When Sr2PbBaHF7 in Pm is calculated with LAK (remark: doubtful: it includes the strain energy of another functional's geometry), the mixing energy relative to Sr₃BaHF₇ and Pb₃BaHF₇ in the Amm2 structure is -9.661 meV atom⁻¹.